First-principles data

Compound & Symmetry & Case & Functional & Remark & Result & experiment \\
\hline
Hf2MnIr2NiAl2 & P-4m2 & - & PBEsol & without LO-TO splitting & highest optical phonon frequency at Γ 321 cm^-1 & - \\
orthorhombic Mo$_{2}$IrAg$_{2}$Pt$_{3}$ intermetallic & #25 & - & PBEsol & - & mean density of states in a window of roughly ±0.2 eV centred on E$_{F}$ 0.926 states/eV per atom; arithmetic mean of the Voigt and Reuss shear moduli 81.88 GPa; E$_{Hill}$ 222.1 GPa; Poisson's ratio (Hill) 0.356; aggregate compressional wave velocity V$_{P}$ 4.754 km/s; aggregate shear-wave velocity V$_{S}$ 2.246 km/s & - \\
beta-O & R-3m & - & HSE06+D3(BJ) & - & cell volume per atom 21.5 Å³/atom & - \\
PbCdSe2 & P63mc & -4.5% uniaxial strain along [11-20], other dimensions held & LDA & - & harmonic mean of the directional hole effective masses 0.877 m0; strain-induced change in total energy 9.636 meV/atom; σ (uniaxial, tension positive) -2.360 GPa & - \\
Ca2B2SiO7 & P-421m & - & PBEsol & doubtful & harmonic mean of the directional hole effective masses 4.403 m0 & - \\
monoclinic titanium zirconium molybdenum sulfide Ti$_{2}$ZrMoS$_{8}$ & #10 & - & r2SCAN+rVV10 & - & mean density of states in a window of roughly ±0.4 eV centred on E$_{F}$ 0.281 states/eV per atom; spin polarization P close to the Fermi level 36.34 %; largest atomic spin magnetic moment 1.372 μB & - \\
Sn5GeN8 & R-3m & - & AM05 & - & theoretical direct gap E$_{g}$,dir 0.352 eV & - \\
tetragonal Cr$_{2}$FePt$_{9}$ intermetallic & #123 & - & HSE06 & - & theoretical electronic band gap 0.00 eV & - \\
tetragonal barium lanthanum magnesium sulfide BaLa$_{2}$MgS$_{5}$ & #140 & uniaxial ε_[110] = +2%, ε$_{⊥}$ = 0 & PET-OMAD-S (machine-learned potential) & - & strain-induced change in total energy 2.108 meV/atom; σ (uniaxial, tension positive) 1.432 GPa & - \\
monoclinic CaSbO$_{3}$ & #12 & - & HSE06 & - & theoretical direct gap E$_{g}$,dir 2.963 eV; arithmetic mean of the Voigt and Reuss shear moduli 55.72 GPa; E$_{Hill}$ 148.5 GPa; Poisson's ratio (Hill) 0.333; aggregate compressional wave velocity V$_{P}$ 6.565 km/s; aggregate shear-wave velocity V$_{S}$ 3.286 km/s & - \\
tetragonal UAsTe & #139 & - & PBEsol & - & mean density of states in a window of roughly ±0.2 eV centred on E$_{F}$ 2.397 states/eV per atom; spin polarization P close to the Fermi level 82.48 %; largest atomic spin magnetic moment 1.791 μB & ordered moment = 1.29 μB (for U, neutron diffraction) \\
lanthanum chromate(V) & #88 & spins ferromagnetic & r²SCAN & - & cell volume per atom 13.4 Å³/atom & - \\